{"formula": "Ti4InC2P", "sg": "#187", "xc": "HSE06", "theoretical band gap [eV]": 0.00}
{"formula": "Ge2Sn4Se5Te", "sg": "#156", "xc": "HSE12", "theoretical band gap [eV]": 0.60}
{"formula": "GaZrN2", "sg": "#12", "xc": "HSE06", "theoretical band gap [eV]": 0.00}
{"formula": "Ti6LiAs2", "sg": "#189", "xc": "HSE06", "theoretical band gap [eV]": 0.00}
{"formula": "HgZn4S2Se3", "sg": "#160", "xc": "HISS", "theoretical band gap [eV]": 2.29}
{"formula": "Na2AlGaS3Te", "sg": "P1", "xc": "PBEsol+D3(BJ)", "theoretical band gap [eV]": 2.64}
{"formula": "InGa3As2SbP", "sg": "#6", "xc": "WC", "theoretical band gap [eV]": 0.00}
{"formula": "MgCdSTe", "sg": "#156", "case": "under uniaxial strain of +1% in the [0001] direction", "xc": "HSE06", "theoretical band gap [eV]": 1.51}
{"formula": "Nd3PbN", "sg": "#221", "xc": "PBEsol", "theoretical band gap [eV]": 0.00}
{"formula": "Na3AgAu2F6", "sg": "#12", "xc": "SCAN0", "theoretical band gap [eV]": 3.99}
{"formula": "LaAuPdGe2", "sg": "#119", "xc": "HSE06", "theoretical band gap [eV]": 0.00}
{"formula": "NiAg2Sn2", "sg": "#187", "xc": "HSE12", "theoretical band gap [eV]": 0.00}